{"compound": "amorphous SiO₂ film surface with an areal OH density of 4.1/nm²", "system": "reaction O-H* + Hf(MeCp)2Me(OMe) → O-Hf(MeCp)2Me* + MeOH (Hf(MeCp)2Me(OMe) = methoxo(methyl)bis(methylcyclopentadienyl)hafnium) at a full inhibitor layer of (dimethylamino)trimethylsilane (bound by SiMe3(NMe2) + H* → SiC3H9* + C2H7N; 2.8 per nm²), 1.45 nm² cell, gas at 10 Pa", "method": "transition-state theory on rev-vdW-DF2//r2SCAN+rVV10", "remark": "not checked against measurements; a higher saddle may lie on the way; a spectator ligand has slipped on or left its metal; one patch of a glass that a learned potential made; the slab has a lower form; with estimated vibrations", "log10 of the net rate per site in s⁻¹, ignoring competing reactions (150 °C)": -37.3, "log10 of the net rate per site in s⁻¹, ignoring competing reactions (250 °C)": -31.1, "log10 of the net rate per site in s⁻¹, ignoring competing reactions (350 °C)": -26.9}
{"compound": "amorphous Si3N4 with 4.3 NH2 and 4.3 NH per nm²", "system": "methoxo(methyl)bis(methylcyclopentadienyl)hafnium adsorbed on a full inhibitor layer of acetic acid (bound by AcOH + NH2* → C2H3O2* + NH3; 4.3 per nm²), 1.16 nm² cell", "method": "optB88-vdW//r2SCAN+rVV10", "remark": "not checked against measurements; one patch of a glass that a learned potential made; the slab has a lower form", "molecular adsorption energy (negative if bound) [eV]": -1.11}
{"compound": "ZrHfO₄", "space_group": "#7", "system": "Fe incorporated on the Hf sublattice (FeHf), polar orthorhombic phase, Hf and Zr in alternate (001) planes, charge 0, spin 3, about C1 symmetry, nucleus: Zr with 7 O at 2.02 to 2.29 Å, 3.69 Å from the atom with the most spin", "method": "HSE06", "remark": "hardly checked against measurements for such a metal; a lower, rearranged state exists; the isotropic part is numerically unsure by about 3 MHz; the isotropic part lacks core polarization", "principal ⁹¹Zr hyperfine value (smallest in size) [MHz]": -1.08, "principal ⁹¹Zr hyperfine value (middle in size) [MHz]": -1.37, "principal ⁹¹Zr hyperfine value (largest in size) [MHz]": -2.01}
{"compound": "Zn at the Σ3(112)[11̄0] symmetric tilt GB in fcc Cu", "system": "substituting for Cu, 1.6 solute atoms per nm²", "method": "LAK + Landauer transport", "remark": "the same calculation in r2SCAN missed its lab check on pure metals' clean boundaries; may not be converged", "specific resistance added to the clean boundary's [fΩ m²]": 0.006, "specific resistance [fΩ m²]": 0.115, "mean electron reflection probability [%]": 11.5, "Landauer conductance per area [×10¹⁵ S/m²]": 0.9955}